With transition-state theory on optB88-vdW//r2SCAN+rVV10 (no better than guessing on published processes), we obtain for the initial uptake of (cyclopentadienyl)tris(dimethylamido)hafnium with no inhibitor on bare W(110) versus amorphous SiO2 with 4.1 OH per nm² (precursor at 10 Pa) (remark: r2SCAN+rVV10 missed its lab check on sticking probabilities; first steps on ideal surfaces, not a film's selectivity; one patch of a glass that a learned potential made; the slab has a lower form; this approach missed its lab check on selectivity; uptake on W(110) may be too high) a lg of the substrate-to-substrate uptake rate ratio, W(110) divided by SiO2, T = 150 °C of 0.0, a lg of the substrate-to-substrate uptake rate ratio, W(110) divided by SiO2, T = 250 °C of 0.0 and a lg of the substrate-to-substrate uptake rate ratio, W(110) divided by SiO2, T = 350 °C of 0.0.